Computed values

Q: What does r²SCAN+rVV10 with independent particles and HSE06's gap, at 589 nm give for CdBr2 (P63mc)?
A: The optical birefringence at λ = 589 nm (provided ħω is below the direct bandgap) is 0.031 and the index of refraction at λ = 589 nm (if hν is below the direct bandgap) is 2.05.

Q: What does r²SCAN, of the electrons alone, at long wavelengths give for Bi2AuGeSe5 (P2/m)?
A: The optical anisotropy Δn is 1.298 and the n is 4.327.

Task: estimate the r2SCAN meta-GGA result for Nb3N5 (Cmcm).
Answer: calculated band gap 1.1 eV

Q: What does an independent-particle absorption spectrum (r²SCAN, shifted to G0W0's gap) give for KTaMoO6 (Cmm2)?
A: The birefringence Δn at 285 nm is 0.156, the refractive index at 285 nm is 2.93 and the calculated optical absorption edge minus bandgap is 0.74 eV.